{"compound": "glassy AlSiLaOxNy (Al:Si:La = 50:35:15, O:N = 65:35)", "method": "r2SCAN", "remark": "a learned potential made the glass", "ΔEf [eV atom⁻¹]": -2.451}
{"compound": "glassy Al0.74Si0.26O1.63", "method": "HSE06", "remark": "a learned potential made the glass", "calculated Eg (with band tails) [eV]": 5.34}